Formula, Case, Functional, Remark, Result
Ru(10-10) bearing 6.5 terrace Cl per nm², "etch step *RuOCl + *Cl → RuOCl2(g) (the Ru is an adatom, and takes Cl from the terrace), cell area 0.92 nm²", rev-vdW-DF2//r2SCAN+rVV10, not checked against measurements; its electronic state is in doubt; r2SCAN+rVV10's magnetism here may be an artefact; the open-shell product is less sure, ΔE_rxn including desorption of the products 5.24 eV; energy change on desorption of the gaseous product 4.90 eV; desorption energy of the gas-phase product from its most stable adsorbed configuration found 5.03 eV
dissociation of adsorbed H2 into 2 adsorbed H atoms on Mo(321) at an I precoverage of 6.3 nm⁻², A = 1.11 nm², RPBE//rev-vdW-DF2, not checked against measurements; an adsorbed state may be short-lived, "surface reaction energy ΔE, each adsorbate in its own cell -0.92 eV"
CH3OH* → CH3* + OH* on CH2CHCH2/Rh(211) (CH2CHCH2 precoverage = 2.8 nm⁻²), A = 1.07 nm², RPBE//rev-vdW-DF2, not checked against measurements, "surface reaction energy ΔE, each adsorbate in its own cell 0.07 eV"
bond scission in SiBrI2* yielding SiI2* + Br* on Si-terminated HfSi(210) (axes chosen so that b < c < a), -, rev-vdW-DF2, not checked against measurements, "surface reaction energy ΔE, each adsorbate in its own cell -0.46 eV"